Calculated properties

According to the learned potential PET-MAD (on structures that it relaxed and DFT didn't), PaCsF6 in Cmme, #67 (ion: F, by: vacancy) has an activation energy for F vacancy hopping (machine-learned force field) of 0.17 eV.
At the the learned potential PET-MAD (on structures that it relaxed and DFT didn't) level, K2PaF7 in C2/c (ion: F, by: vacancy) shows an activation energy for F vacancy hopping (machine-learned force field) of 0.16 eV.